Relaxed structures from a DFT study of an As vacancy near the interface of Al2O3 on As-terminated In0.5Ga0.5As(001)

They can include metastable forms and reference structures, such as a clean host or a free molecule. Learned potentials proposed many of the starting structures, and made any amorphous part.

A periodic cell (Al58As55Ga24H4In24O81, charge +3), relaxed in HSE06:
246
Lattice="11.849 0 0 0 11.7451 0 -0.5169 -0.4714 31.2563" pbc="T T T"
As 0.889 0.718 0.217
As 4.152 4.728 0.229
As 7.97 2.079 0.273
As 8.103 7.753 0.265
As 10.636 4.842 0.402
H 5.257 5.753 0.436
As 0.649 6.5 0.507
As 9.58 9.697 0.647
As 3.436 9.331 0.65
In 11.79 2.756 1.533
In 5.78 8.734 1.522
Ga 2.631 11.471 1.578
Ga 8.51 0.006 1.738
In 5.702 2.935 1.662
Ga 8.987 5.945 1.847
Ga 2.608 5.73 1.892
In 11.676 8.616 1.859
As 4.085 1.311 2.986
As 10.074 1.397 3.09
As 7.36 4.42 3.08
As 4.174 7.21 3.158
As 7.225 10.181 3.187
As 1.39 4.12 3.269
As 1.371 10.138 3.276
As 10.119 7.3 3.494
Ga 8.665 2.847 4.52
Ga 2.822 2.728 4.631
In 5.694 5.725 4.64
Ga 2.785 8.649 4.629
In 11.569 11.624 4.619
In 5.626 11.669 4.594
In 11.698 5.653 4.723
Ga 8.627 8.77 4.721
As 7.287 1.381 6.025
As 1.393 1.296 6.089
As 4.143 4.22 6.117
As 9.993 4.25 6.108
As 1.421 7.199 6.122
As 7.25 7.246 6.115
As 4.093 10.172 6.106
As 10.017 10.199 6.163
Ga 8.64 -0.052 7.516
In 11.627 2.776 7.502
Ga 2.769 5.72 7.524
Ga 8.654 5.787 7.519
In 11.644 8.678 7.543
In 5.72 2.774 7.568
In 5.675 8.715 7.569
Ga 2.725 11.595 7.576
As 10.037 1.338 9.015
As 1.355 4.273 8.967
As 7.292 4.31 9.006
As 4.085 7.206 9.014
As 10.01 7.24 9.028
As 7.286 10.226 8.998
As 4.107 1.326 9.058
As 1.363 10.14 9.064
Ga 2.686 2.813 10.42
Ga 8.681 2.851 10.382
In 11.615 5.728 10.415
In 5.683 5.756 10.441
Ga 8.67 8.796 10.43
In 5.713 -0.131 10.522
In 11.615 -0.123 10.494
Ga 2.723 8.638 10.482
As 1.333 1.4 11.949
As 10.075 4.18 11.949
As 4.02 4.333 11.918
As 1.297 7.176 11.942
As 7.221 7.328 11.874
As 4.139 10.073 11.943
As 7.392 1.42 11.962
As 10.025 10.194 12.01
Ga 8.908 6.016 12.945
In 5.396 2.535 13.101
Ga 2.706 -0.179 13.248
Ga 2.586 5.695 13.423
In 11.567 8.623 13.431
Ga 8.706 -0.034 13.479
In 5.726 8.716 13.547
In -0.172 2.821 13.569
As 1.321 10.222 14.735
As 4.043 1.208 14.805
As 3.934 7.193 14.808
As 9.865 7.081 14.862
As 7.35 10.302 14.901
As 10.133 1.35 15.134
As 1.355 4.274 15.096
Ga 2.795 8.928 16.201
Ga 8.723 8.79 16.265
In 5.598 -0.161 16.396
Ga 2.714 2.569 16.386
In 11.517 5.781 16.434
In -0.094 11.474 16.575
In 5.005 5.995 16.813
Ga 9.113 2.537 17.022
As 0.69 7.987 17.438
As 6.5 8.022 17.524
As 4.578 3.595 17.621
As 2.122 0.551 17.699
As 4.58 9.641 17.831
H 8.236 0.181 17.94
As 10.575 9.455 17.865
As 7.243 1.341 17.996
As 10.076 4.519 18.291
H 0.991 7.673 18.887
Al 3.093 3.938 19.435
O 9.691 -0.227 19.766
O 1.488 4.655 19.755
O 6.904 5.918 19.812
O 0.059 1.969 19.943
Al -0.065 3.746 19.927
Al 6.944 7.872 19.925
Al 1.611 1.021 20.017
Al 8.641 5.718 20.018
O 6.996 9.653 20.173
O 4.63 0.303 20.359
O 2.841 2.408 20.407
O 8.812 7.49 20.391
Al 10.487 1.057 20.549
Al 7.512 1.785 20.535
O 9.22 2.359 20.542
O 3.882 5.161 20.537
Al 8.419 10.681 20.535
O 6.031 2.786 20.756
Al 5.745 10.831 20.781
Al 4.481 1.888 20.868
Al 5.513 5.771 20.887
O 7.232 0.138 21.11
Al 2.195 5.832 21.052
O 5.496 7.538 21.095
O 1.156 -0.143 21.225
O 2.694 7.51 21.411
O 11.211 3.881 21.628
O 8.765 4.963 21.626
O 0.449 6.381 21.589
Al 9.888 8.234 21.676
O -0.263 8.875 21.833
O 9.19 9.86 21.888
Al 9.402 3.347 22.042
Al 4.18 8.32 22.052
O 4.799 10.024 22.086
O 10.569 0.785 22.311
O 6.26 5.141 22.405
Al 1.135 7.854 22.382
Al 0.679 10.402 22.359
O 7.776 2.509 22.536
O 4.345 2.672 22.536
Al 6.134 3.354 22.492
O 2.045 4.784 22.526
Al 0.242 5.019 22.67
Al 2.75 3.295 23.013
Al 7.938 5.903 22.959
O 9.3 7.166 22.995
O 1.973 9.399 23.021
Al 9.747 10.798 23.278
Al 11.436 1.875 23.398
O 1.267 2.472 23.414
Al 4.813 10.972 23.647
O 5.903 0.765 23.731
O 10.097 3.021 23.702
O 4.136 7.71 23.743
O 11.439 10.716 23.819
O 8.495 0.028 24.017
Al 7.491 1.486 24.008
O 1.266 7.294 24.08
O 3.568 0.508 24.179
O 7.114 7.068 24.238
O 6.159 3.144 24.306
O -0.366 5.173 24.347
O 8.324 4.846 24.401
O 6.162 10.042 24.429
Al 4.671 1.915 24.513
O 9.067 9.45 24.535
Al 8.828 7.724 24.636
Al 2.604 8.568 24.579
O 3.289 3.311 24.733
Al 5.423 7.181 24.819
Al 9.981 4.319 24.944
O 3.791 9.954 24.885
Al 7.743 10.475 25.012
O -0.029 1.375 25.055
Al 6.705 4.609 25.152
Al 1.508 2.349 25.324
O 5.151 5.474 25.3
Al 0.836 6.126 25.349
Al -0.121 -0.323 25.42
Al 3.046 -0.32 25.725
O 7.921 1.662 25.805
Al 3.644 4.636 25.908
O 9.612 6.96 25.946
O 1.376 10.722 25.943
O 2.482 5.886 25.968
Al 5.357 9.838 26.045
O 2.492 1.278 26.341
O 4.986 1.954 26.303
O 0.99 3.651 26.317
O 5.362 8.08 26.346
O 2.237 8.413 26.324
O 10.323 0.014 26.494
O 9.876 3.45 26.471
Al 9.551 1.656 26.619
O 7.147 10.248 26.638
Al 6.598 2.303 26.808
O 6.838 4.067 26.787
O 0.309 6.709 26.934
O 4.444 11.095 26.916
Al 10.588 7.547 27.267
O 11.161 9.242 27.271
Al 1.151 9.532 27.354
O 3.547 3.842 27.512
Al 2.16 6.969 27.508
Al 3.525 2.023 27.597
Al 1.126 3.642 28.046
Al 10.652 10.811 28.011
Al 5.229 7.601 28.081
Al 9.715 3.691 28.335
O 3.858 6.505 28.261
Al 7.727 9.995 28.299
O 9.407 1.913 28.385
Al 6.779 4.829 28.385
O 6.611 6.564 28.449
O 8.447 8.438 28.368
O 0.496 11.109 28.378
O 6.938 1.993 28.463
O 1.889 2.117 28.667
O 11.372 4.088 28.726
O 1.701 5.288 28.734
O 1.8 8.435 28.668
Al 4.783 11.2 28.685
O 8.486 4.898 28.779
O 10.354 6.741 28.848
O 4.725 9.139 28.81
O 9.082 11.095 28.754
O 4.493 1.318 28.938
Al 3.641 4.885 29.024
Al 8.46 6.842 29.113
O 6.579 11.143 29.053
Al 8.033 0.779 29.242
O 3.005 11.028 29.216
O 5.459 4.077 29.261
Al 1.571 0.436 29.371
Al -0.074 5.727 29.36
Al 3.076 9.265 29.6
Al 5.707 2.337 29.729
H 9.476 9.44 30.475

A periodic cell (Al58As55Ga24H4In24O81, charge +2, net moment 1 μB), relaxed in HSE06:
246
Lattice="11.849 0 0 0 11.7451 0 -0.5169 -0.4714 31.2563" pbc="T T T"
As 0.904 0.721 0.22
As 4.152 4.72 0.222
As 7.97 2.075 0.271
As 8.106 7.744 0.268
As 10.633 4.825 0.4
H 5.256 5.745 0.435
As 0.645 6.486 0.501
As 3.442 9.327 0.648
As 9.582 9.69 0.649
In 11.789 2.747 1.544
In 5.781 8.72 1.531
Ga 2.636 11.462 1.587
Ga 8.511 -0.003 1.74
In 5.704 2.926 1.665
Ga 8.989 5.932 1.849
Ga 2.607 5.716 1.89
In 11.678 8.602 1.862
As 4.091 1.3 2.994
As 10.076 1.382 3.096
As 7.362 4.407 3.086
As 4.174 7.193 3.16
As 7.229 10.169 3.191
As 1.394 4.109 3.275
As 1.374 10.124 3.279
As 10.123 7.285 3.497
Ga 8.668 2.83 4.531
Ga 2.824 2.715 4.641
In 5.695 5.711 4.649
Ga 2.788 8.634 4.636
In 11.571 11.608 4.63
In 5.631 11.655 4.606
In 11.701 5.639 4.736
Ga 8.63 8.753 4.731
As 7.295 1.363 6.036
As 1.397 1.28 6.097
As 4.147 4.203 6.125
As 9.999 4.229 6.117
As 1.427 7.183 6.131
As 7.255 7.228 6.123
As 4.099 10.152 6.112
As 10.022 10.18 6.171
Ga 8.647 -0.074 7.535
In 11.633 2.758 7.525
Ga 2.774 5.701 7.541
Ga 8.657 5.764 7.533
In 5.725 2.755 7.582
In 5.68 8.695 7.587
In 11.648 8.659 7.56
Ga 2.73 11.575 7.587
As 10.042 1.319 9.031
As 1.365 4.254 8.984
As 7.293 4.291 9.017
As 4.094 7.182 9.028
As 10.018 7.211 9.035
As 7.295 10.2 9.012
As 4.116 1.3 9.064
As 1.371 10.119 9.073
Ga 2.701 2.788 10.439
Ga 8.681 2.833 10.406
In 11.621 5.705 10.442
Ga 8.678 8.759 10.449
In 5.721 -0.152 10.54
In 11.623 -0.146 10.514
In 5.684 5.729 10.471
Ga 2.73 8.614 10.5
As 4.03 4.299 11.947
As 7.233 7.291 11.896
As 1.346 1.379 11.956
As 7.398 1.389 11.969
As 10.085 4.155 11.962
As 1.31 7.153 11.96
As 4.149 10.046 11.954
As 10.033 10.156 12.009
Ga 8.915 5.976 12.991
In 5.425 2.513 13.149
Ga 2.72 -0.198 13.261
Ga 8.753 -0.046 13.489
Ga 2.583 5.659 13.455
In 11.586 8.611 13.453
In -0.196 2.75 13.593
In 5.733 8.686 13.567
As 4.048 1.18 14.83
As 3.949 7.153 14.828
As 1.335 10.215 14.754
As 9.892 7.072 14.876
As 7.35 10.291 14.891
As 10.092 1.321 15.13
As 1.316 4.253 15.11
Ga 2.798 8.896 16.216
Ga 8.726 8.782 16.257
In 5.613 -0.182 16.434
Ga 2.695 2.558 16.387
In 11.484 5.755 16.511
Ga 8.733 2.947 16.57
In -0.126 11.492 16.567
In 5.069 5.941 16.811
As 0.697 7.978 17.439
As 6.516 8.003 17.529
As 4.564 3.557 17.641
As 2.097 0.55 17.708
H 8.394 0.324 17.775
As 4.587 9.604 17.839
As 7.29 1.363 17.85
As 10.58 9.449 17.858
As 10.027 4.512 18.322
H 1.01 7.696 18.893
Al 3.075 3.945 19.441
O 9.664 -0.215 19.748
O 1.475 4.662 19.765
O 6.91 5.929 19.835
Al -0.099 3.762 19.918
Al 6.941 7.871 19.935
Al 1.596 1.039 20.027
O 0.04 1.978 19.953
Al 8.662 5.738 20.016
O 6.981 9.653 20.176
O 4.604 0.318 20.341
Al 7.486 1.762 20.307
O 2.829 2.426 20.439
O 8.799 7.515 20.41
Al 10.447 1.08 20.523
O 9.167 2.359 20.546
O 3.877 5.166 20.543
Al 8.398 10.689 20.52
O 6.064 2.775 20.747
Al 5.723 10.842 20.744
Al 4.49 1.906 20.85
Al 5.513 5.773 20.898
O 7.209 0.168 21.041
Al 2.184 5.838 21.055
O 5.486 7.541 21.104
O 1.166 -0.129 21.24
O 2.682 7.517 21.414
O 11.203 3.861 21.638
O 8.774 4.978 21.633
O 0.439 6.384 21.603
Al 9.876 8.257 21.683
O -0.268 8.887 21.837
O 9.18 9.888 21.883
Al 9.366 3.341 22.048
Al 4.17 8.333 22.046
O 4.791 10.04 22.073
O 10.551 0.784 22.297
O 6.262 5.139 22.414
Al 1.124 7.858 22.387
Al 0.682 10.409 22.356
O 4.365 2.678 22.524
Al 6.168 3.342 22.488
O 2.041 4.793 22.532
O 7.798 2.565 22.635
Al 0.232 5.009 22.667
Al 2.759 3.293 22.976
Al 7.944 5.908 22.956
O 9.302 7.179 23
O 1.973 9.406 23.02
Al 9.759 10.853 23.244
Al 11.443 1.887 23.366
O 1.278 2.472 23.389
Al 4.817 10.986 23.634
O 5.911 0.773 23.742
O 10.113 3.025 23.706
O 4.131 7.726 23.741
O 11.441 10.731 23.812
O 8.5 0.039 24.024
Al 7.499 1.494 24.023
O 1.261 7.314 24.09
O 3.571 0.522 24.172
O 7.113 7.077 24.238
O 6.123 3.165 24.324
O -0.368 5.183 24.35
O 8.326 4.865 24.414
O 6.162 10.044 24.417
Al 4.674 1.931 24.505
O 9.075 9.458 24.529
Al 8.83 7.736 24.636
Al 2.604 8.581 24.575
O 3.28 3.318 24.716
Al 5.422 7.197 24.812
Al 9.981 4.317 24.937
O 3.792 9.97 24.878
O -0.017 1.385 25.029
Al 7.749 10.473 24.995
Al 6.697 4.626 25.142
Al 1.518 2.361 25.299
O 5.143 5.495 25.303
Al 0.832 6.135 25.346
Al -0.116 -0.304 25.407
Al 3.047 -0.306 25.715
O 7.919 1.672 25.818
Al 3.639 4.644 25.89
O 1.376 10.733 25.94
O 2.478 5.895 25.968
O 9.608 6.984 25.957
Al 5.357 9.852 26.033
O 2.489 1.288 26.334
O 4.979 1.959 26.305
O 0.993 3.654 26.307
O 5.361 8.096 26.343
O 2.244 8.428 26.325
O 10.339 0.037 26.496
O 9.878 3.46 26.473
Al 9.551 1.67 26.619
O 7.149 10.257 26.626
Al 6.591 2.322 26.802
O 6.832 4.085 26.783
O 0.312 6.72 26.938
O 4.443 11.102 26.912
Al 10.592 7.561 27.268
O 11.165 9.255 27.276
Al 1.155 9.547 27.351
O 3.547 3.852 27.501
Al 2.165 6.983 27.5
Al 3.527 2.032 27.586
Al 1.127 3.647 28.035
Al 10.658 10.828 28.008
Al 5.23 7.613 28.075
Al 9.715 3.703 28.333
O 3.858 6.518 28.261
Al 7.729 10.01 28.286
O 9.406 1.926 28.388
Al 6.778 4.842 28.379
O 6.611 6.576 28.447
O 8.442 8.453 28.378
O 0.502 11.121 28.38
O 6.935 2.014 28.461
O 1.89 2.126 28.664
O -0.475 4.099 28.719
O 1.705 5.292 28.731
O 1.803 8.447 28.666
O 9.085 11.108 28.745
Al 4.784 11.211 28.678
O 8.485 4.91 28.776
O 10.356 6.753 28.849
O 4.73 9.15 28.811
O 4.491 1.329 28.935
Al 3.639 4.893 29.013
O 6.581 11.159 29.041
Al 8.46 6.852 29.11
Al 8.032 0.794 29.233
O 3.011 11.037 29.219
O 5.457 4.092 29.257
Al -0.067 5.738 29.348
Al 1.579 0.447 29.371
Al 3.081 9.273 29.599
Al 5.703 2.35 29.725
H 9.475 9.435 30.477

A periodic cell (Al58As55Ga24H4In24O81, charge +1), relaxed in HSE06:
246
Lattice="11.849 0 0 0 11.7451 0 -0.5169 -0.4714 31.2563" pbc="T T T"
As 0.907 0.71 0.217
As 4.138 4.699 0.206
As 7.952 2.067 0.258
As 8.105 7.729 0.267
As 10.629 4.805 0.394
H 5.239 5.725 0.425
As 0.638 6.47 0.494
As 3.44 9.312 0.637
As 9.581 9.675 0.649
In 11.786 2.729 1.549
In 5.775 8.705 1.535
Ga 2.632 11.442 1.59
Ga 8.506 -0.015 1.738
In 5.695 2.91 1.67
Ga 2.603 5.693 1.886
Ga 8.987 5.911 1.85
In 11.671 8.579 1.872
As 4.086 1.274 3.005
As 10.072 1.362 3.098
As 7.359 4.387 3.093
As 4.172 7.169 3.16
As 7.229 10.151 3.193
As 1.392 4.09 3.279
As 1.371 10.102 3.286
As 10.119 7.258 3.506
Ga 8.667 2.807 4.546
Ga 2.788 8.607 4.647
In 5.63 11.626 4.622
In 11.566 11.587 4.642
Ga 2.814 2.69 4.657
In 5.694 5.692 4.665
Ga 8.627 8.732 4.745
In 11.702 5.615 4.753
As 7.297 1.333 6.047
As 1.384 1.257 6.116
As 4.146 4.176 6.133
As 10.005 4.2 6.133
As 1.433 7.154 6.146
As 7.257 7.207 6.141
As 4.105 10.112 6.128
As 10.022 10.156 6.186
Ga 8.646 -0.101 7.563
In 5.724 2.725 7.597
In 11.623 2.73 7.574
Ga 2.777 5.668 7.567
Ga 8.665 5.739 7.554
In 11.651 8.631 7.579
In 5.682 8.658 7.63
Ga 2.726 11.538 7.595
As 1.377 4.223 9.019
As 7.293 4.265 9.021
As 7.3 10.172 9.043
As 4.116 1.256 9.06
As 10.017 1.296 9.075
As 4.107 7.124 9.068
As 10.035 7.177 9.054
As 1.378 10.083 9.089
Ga 2.719 2.736 10.463
Ga 8.638 2.814 10.46
In 5.694 5.659 10.53
In 11.636 5.679 10.49
Ga 2.74 8.572 10.528
Ga 8.689 8.721 10.479
In 11.625 11.566 10.532
In 5.713 11.568 10.568
As 7.248 7.247 11.917
As 1.351 1.343 11.967
As 7.291 1.419 12.036
As 10.084 4.128 11.983
As 4.104 4.152 12.012
As 1.36 7.1 12.004
As 4.163 10.001 11.97
As 10.032 10.137 12.023
Ga 8.925 5.945 13.049
Ga 5.375 2.415 13.121
Ga 2.754 11.53 13.267
Ga 8.753 -0.026 13.499
Ga 2.665 5.592 13.502
In -0.214 8.615 13.467
In -0.204 2.701 13.616
In 5.736 8.626 13.595
As 4.132 1.199 14.77
As 1.404 10.191 14.78
As 4.097 6.99 14.902
As 9.945 7.084 14.883
As 7.376 10.259 14.868
As 9.979 1.4 15.127
As 1.327 4.219 15.121
Ga 2.872 8.782 16.207
In 8.163 3.457 16.302
Ga 8.745 8.775 16.276
In 5.648 -0.218 16.422
Ga 2.741 2.536 16.375
In -0.159 -0.203 16.51
In 11.508 5.752 16.545
In 5.632 5.611 16.598
As 0.734 7.981 17.434
As 6.597 7.94 17.499
H 8.491 0.524 17.625
As 2.082 0.549 17.688
As 4.554 3.466 17.713
As 7.258 1.39 17.791
As 4.655 9.523 17.797
As 10.623 9.471 17.835
As 9.987 4.559 18.334
H 1.042 7.709 18.89
Al 3.036 3.962 19.434
O 9.624 -0.205 19.723
O 1.439 4.681 19.761
O 6.907 5.936 19.848
O 0.006 1.991 19.933
Al -0.143 3.781 19.893
Al 6.929 7.876 19.92
Al 1.571 1.062 20.011
Al 8.67 5.771 20.016
Al 7.461 1.754 20.218
O 6.951 9.658 20.161
O 4.566 0.337 20.318
O 8.775 7.546 20.424
Al 10.411 1.092 20.489
O 9.128 2.361 20.536
O 2.779 2.459 20.498
O 3.851 5.177 20.545
Al 8.363 10.698 20.499
O 6.075 2.786 20.729
Al 5.688 10.857 20.704
Al 4.483 1.943 20.784
Al 5.495 5.778 20.886
O 7.175 0.182 21.013
Al 2.158 5.85 21.047
O 5.464 7.548 21.089
O 1.139 -0.114 21.222
O 2.655 7.531 21.408
O 11.181 3.857 21.628
O 8.767 4.993 21.634
O 0.415 6.395 21.606
Al 9.849 8.282 21.688
O -0.292 8.902 21.833
O 9.155 9.915 21.873
Al 9.339 3.347 22.032
Al 4.152 8.343 22.024
O 4.767 10.054 22.049
O 10.52 0.788 22.274
Al 0.664 10.423 22.338
O 6.246 5.146 22.41
Al 1.099 7.87 22.379
O 4.374 2.676 22.498
Al 6.164 3.345 22.469
O 2.018 4.794 22.52
O 7.791 2.588 22.658
Al 0.21 5.008 22.65
Al 2.741 3.27 22.891
Al 7.93 5.917 22.945
O 9.284 7.193 23.001
O 1.95 9.421 23.011
Al 9.75 10.905 23.205
Al 11.427 1.896 23.335
O 1.263 2.462 23.351
Al 4.804 10.996 23.61
O 5.899 0.775 23.747
O 10.101 3.029 23.693
O 4.112 7.739 23.725
O 11.423 10.752 23.794
O 8.487 0.053 24.021
Al 7.482 1.505 24.02
O 3.553 0.53 24.149
O 1.241 7.331 24.085
O 7.093 7.078 24.239
O 6.1 3.175 24.317
O -0.386 5.19 24.337
O 8.313 4.877 24.409
O 6.146 10.044 24.396
Al 4.654 1.945 24.474
O 9.061 9.464 24.524
Al 8.812 7.745 24.633
Al 2.586 8.594 24.558
O 3.25 3.318 24.671
Al 5.399 7.204 24.796
Al 9.964 4.319 24.918
O 3.776 9.981 24.862
O -0.031 1.402 25.005
Al 7.733 10.475 24.972
Al 6.675 4.642 25.119
Al 1.514 2.375 25.257
O 5.116 5.502 25.285
Al 0.815 6.141 25.329
Al -0.129 -0.285 25.386
Al 3.03 -0.294 25.692
O 7.903 1.683 25.814
Al 3.61 4.64 25.851
O 1.359 10.743 25.927
O 2.462 5.903 25.952
O 9.586 6.996 25.96
Al 5.34 9.86 26.011
O 2.469 1.298 26.31
O 4.956 1.97 26.286
O 0.985 3.66 26.282
O 5.34 8.104 26.328
O 2.233 8.44 26.313
O 10.334 0.053 26.486
O 9.865 3.468 26.46
Al 9.536 1.68 26.605
O 7.131 10.263 26.607
Al 6.568 2.339 26.781
O 6.812 4.102 26.764
O 0.299 6.727 26.926
O 4.424 11.11 26.896
Al 10.583 7.568 27.259
O 11.152 9.262 27.274
Al 1.142 9.557 27.338
O 3.526 3.86 27.475
Al 2.153 6.993 27.482
Al 3.511 2.039 27.56
Al 1.114 3.652 28.01
Al 10.646 10.839 27.994
Al 5.214 7.622 28.059
Al 9.7 3.712 28.316
O 3.842 6.527 28.251
Al 7.712 10.02 28.267
O 9.388 1.935 28.375
O 6.915 2.03 28.444
Al 6.762 4.851 28.36
O 6.596 6.586 28.436
O 8.421 8.464 28.382
O 0.49 11.13 28.372
O 1.873 2.131 28.647
O 11.36 4.105 28.699
O 1.691 5.294 28.716
O 1.791 8.456 28.655
O 9.069 11.118 28.727
Al 4.768 11.22 28.659
O 8.469 4.918 28.764
O 10.344 6.76 28.842
O 4.717 9.157 28.799
O 4.472 1.338 28.915
Al 3.624 4.896 28.99
O 6.565 11.172 29.02
Al 8.444 6.859 29.101
Al 8.013 0.806 29.212
O 5.438 4.102 29.238
O 3 11.042 29.213
Al -0.077 5.74 29.335
Al 1.569 0.454 29.361
Al 3.071 9.277 29.59
Al 5.683 2.359 29.709
H 9.477 9.417 30.476

A periodic cell (Al58As55Ga24H4In24O81, net moment 1 μB), relaxed in HSE06:
246
Lattice="11.849 0 0 0 11.7451 0 -0.5169 -0.4714 31.2563" pbc="T T T"
As 0.923 0.688 0.218
As 4.139 4.667 0.202
As 7.958 2.045 0.26
As 8.107 7.698 0.269
As 10.618 4.748 0.389
H 5.241 5.687 0.443
As 0.623 6.423 0.501
As 3.442 9.277 0.626
As 9.584 9.64 0.66
In 11.781 2.687 1.568
In 5.768 8.668 1.553
Ga 2.631 11.398 1.602
In 5.697 2.865 1.684
Ga 8.505 11.69 1.75
Ga 2.597 5.647 1.891
Ga 8.983 5.858 1.852
In 11.665 8.529 1.894
As 4.09 1.224 3.016
As 10.073 1.31 3.111
As 7.363 4.334 3.111
As 4.165 7.122 3.167
As 7.231 10.104 3.206
As 1.392 4.046 3.292
As 1.371 10.055 3.299
As 10.114 7.198 3.516
Ga 8.671 2.742 4.579
In 5.632 11.577 4.648
Ga 2.817 2.642 4.673
In 5.685 5.64 4.676
Ga 2.784 8.556 4.671
In 11.563 11.533 4.667
In 11.698 5.561 4.782
Ga 8.622 8.665 4.765
As 1.386 1.206 6.127
As 7.305 1.264 6.082
As 4.152 4.119 6.15
As 4.111 10.054 6.147
As 10.014 4.129 6.161
As 1.434 7.097 6.171
As 7.253 7.136 6.156
As 10.02 10.089 6.199
In 5.743 2.682 7.628
In 11.649 2.675 7.623
Ga 2.779 5.605 7.602
Ga 8.645 5.647 7.583
In 11.641 8.566 7.611
Ga 2.729 11.489 7.613
Ga 8.643 11.546 7.613
In 5.686 8.591 7.657
As 4.124 1.21 9.067
As 10.023 1.226 9.087
As 1.406 4.165 9.075
As 7.288 4.203 9.084
As 4.122 7.053 9.096
As 10.019 7.089 9.056
As 1.385 10.022 9.096
As 7.309 10.053 9.1
Ga 2.796 2.704 10.535
Ga 8.651 2.719 10.512
In 11.608 5.614 10.515
Ga 2.741 8.505 10.543
In 11.631 11.501 10.546
In 5.685 5.609 10.621
Ga 8.66 8.536 10.56
In 5.699 11.499 10.564
As 1.386 1.282 11.954
As 7.256 1.315 12.01
As 10.069 4.09 11.992
As 1.35 7.036 12.004
As 4.16 9.941 11.978
As 10.051 10.002 11.988
As 4.184 4.069 12.142
As 7.292 7.049 12.089
Ga 2.786 11.505 13.282
Ga 8.748 -0.16 13.377
Ga 5.675 2.57 13.469
In -0.187 2.666 13.542
Ga 2.639 5.523 13.506
Ga 8.689 5.502 13.471
In -0.218 8.529 13.497
In 5.756 8.578 13.593
As 4.151 1.175 14.757
As 1.333 10.23 14.759
As 9.95 7.013 14.897
As 3.896 7.149 14.87
As 7.369 10.228 14.874
As 9.98 1.28 14.955
As 1.273 4.189 15.132
In 7.918 3.174 15.25
Ga 8.77 8.728 16.233
Ga 2.72 2.5 16.315
Ga 2.773 8.937 16.274
In 5.71 -0.139 16.437
In -0.206 -0.2 16.519
In 11.463 5.734 16.62
In 5.06 5.936 16.818
H 8.554 0.83 17.45
As 0.699 8.001 17.479
As 6.524 7.996 17.532
As 7.307 1.684 17.581
As 2.043 0.554 17.693
As 4.509 3.553 17.654
As 10.576 9.475 17.843
As 4.638 9.644 17.841
As 9.965 4.515 18.368
H 1.015 7.779 18.944
Al 3.043 3.993 19.441
O 9.611 -0.127 19.671
O 1.459 4.72 19.784
O 0.016 2.042 19.943
Al -0.147 3.848 19.902
O 6.941 5.965 19.869
Al 6.946 7.893 19.933
Al 1.57 1.1 20.012
Al 8.72 5.798 20.017
Al 7.455 1.846 20.061
O 6.963 9.675 20.168
O 4.51 0.37 20.314
O 8.784 7.585 20.431
Al 8.355 10.756 20.441
Al 10.397 1.162 20.451
O 9.105 2.413 20.526
O 2.794 2.5 20.503
O 3.872 5.205 20.548
Al 5.652 10.874 20.606
O 6.07 2.825 20.706
O 7.135 0.256 20.819
Al 4.487 1.967 20.804
Al 5.521 5.799 20.89
Al 2.174 5.882 21.054
O 5.477 7.565 21.103
O 1.15 -0.071 21.233
O 2.661 7.565 21.407
O 0.424 6.418 21.616
O 11.209 3.85 21.671
O 8.792 5.028 21.654
Al 9.841 8.342 21.685
O -0.289 8.936 21.828
O 9.161 9.995 21.835
Al 9.335 3.372 22.036
Al 4.165 8.372 22.013
O 4.772 10.085 22.016
O 10.512 0.85 22.246
Al 0.673 10.454 22.329
O 6.26 5.167 22.421
Al 1.098 7.9 22.376
O 4.392 2.706 22.504
Al 6.183 3.367 22.458
O 2.041 4.839 22.538
O 7.799 2.623 22.67
Al 0.227 5.036 22.662
Al 2.762 3.311 22.888
Al 7.946 5.951 22.947
O 9.29 7.24 22.999
O 1.95 9.45 23.01
Al 9.764 11.004 23.147
Al 11.441 1.962 23.298
O 1.287 2.501 23.345
Al 4.816 11.025 23.578
O 5.91 0.802 23.729
O 10.093 3.054 23.709
O 4.119 7.768 23.719
O 11.42 10.799 23.766
O 8.49 0.092 24.004
Al 7.485 1.545 24.025
O 3.564 0.558 24.136
O 1.246 7.362 24.085
O 7.101 7.113 24.237
O 6.111 3.194 24.32
O -0.376 5.215 24.347
O 8.32 4.915 24.422
O 6.153 10.074 24.375
Al 4.666 1.97 24.467
Al 2.596 8.623 24.548
O 9.072 9.494 24.514
Al 8.823 7.782 24.633
O 3.267 3.345 24.672
Al 5.408 7.23 24.787
O 3.787 10.01 24.843
Al 9.968 4.347 24.924
Al 7.746 10.502 24.945
O -0.02 1.436 24.971
Al 6.682 4.665 25.116
Al 1.523 2.399 25.245
O 5.124 5.529 25.283
Al 0.823 6.173 25.328
Al -0.122 -0.248 25.358
Al 3.038 -0.271 25.674
O 7.908 1.703 25.82
Al 3.619 4.666 25.851
O 1.36 10.768 25.906
O 2.47 5.928 25.952
O 9.601 7.027 25.958
Al 5.349 9.888 25.989
O 2.478 1.319 26.3
O 4.966 1.983 26.282
O 0.999 3.676 26.282
O 5.344 8.133 26.319
O 2.247 8.47 26.306
O 10.355 0.089 26.477
O 9.87 3.496 26.467
Al 9.544 1.708 26.602
O 7.143 10.286 26.585
Al 6.574 2.36 26.787
O 6.812 4.122 26.763
O 0.313 6.757 26.928
O 4.426 11.125 26.887
Al 10.593 7.594 27.262
O 11.163 9.287 27.272
Al 1.153 9.587 27.327
O 3.539 3.879 27.473
Al 2.165 7.023 27.476
Al 3.52 2.057 27.552
Al 1.125 3.667 28.009
Al 5.222 7.645 28.049
Al 10.663 10.87 27.982
O 3.849 6.548 28.248
Al 7.727 10.039 28.244
Al 9.707 3.729 28.326
O 9.397 1.953 28.374
Al 6.768 4.872 28.359
O 6.601 6.607 28.425
O 8.429 8.48 28.376
O 0.509 11.155 28.36
O 6.924 2.055 28.45
O 1.885 2.146 28.645
O 1.801 8.483 28.645
Al 4.778 11.234 28.649
O 11.371 4.122 28.696
O 1.702 5.309 28.718
O 9.081 11.135 28.711
O 8.476 4.94 28.76
O 10.357 6.778 28.842
O 4.727 9.177 28.796
O 4.483 1.355 28.906
Al 3.63 4.915 28.991
O 6.577 11.188 28.998
Al 8.452 6.876 29.101
Al 8.019 0.818 29.207
O 5.447 4.125 29.24
O 3.016 11.059 29.22
Al -0.065 5.755 29.337
Al 1.584 0.468 29.365
Al 3.082 9.293 29.591
Al 5.686 2.378 29.716
H 9.485 9.388 30.488
